Computed values

* NiAs-type nickel(II) telluride (P63/mmc), (11-20) surface plane, 9.9 Å film: DFT (PBE) electronic DOS in a window of about ±0.4 eV centered on the Fermi energy 0.712 states/eV per atom
* hexagonal NiSe (P63/mmc), In substituting for Ni, 1 in 16: PW91 electronic DOS in a window of about ±0.4 eV centered on the Fermi energy 0.668 states/eV per atom
* HfN5Ti2Zr2 (R3m), S incorporated on the N sublattice (next to 3 Hf and 3 Ti), 20% S: r2SCAN+rVV10 electronic DOS in a window of about ±0.4 eV centered on the Fermi energy 0.437 states/eV per atom
* Li2ZnSi3 (Cm), neutral Li vacancy (10-fold site), 24-atom cell: PW91 electronic DOS in a window of about ±0.4 eV centered on the Fermi energy 0.163 states/eV per atom
* Pt2Ni3 (C2/m): DFT (PBE) electronic DOS in a window of about ±0.4 eV centered on the Fermi energy 1.463 states/eV per atom, degree of spin polarisation around EF -49.96 %, maximum site-projected spin moment 0.740 μB
* Ag4AuIn3 (P-6m2): DFT (PBE) electronic DOS in a window of about ±0.4 eV centered on the Fermi energy 0.310 states/eV per atom
* Ag5O6Pb2 (P-31m), Ga incorporated on the Pb sublattice, 1 in 4: r2SCAN+SOC electronic DOS in a window of about ±0.4 eV centered on the Fermi energy 0.062 states/eV per atom
* A15 trivanadium silicide, Hf incorporated on the vanadium sublattice, 1 in 24: LAK electronic DOS in a window of about ±0.4 eV centered on the Fermi energy 1.105 states/eV per atom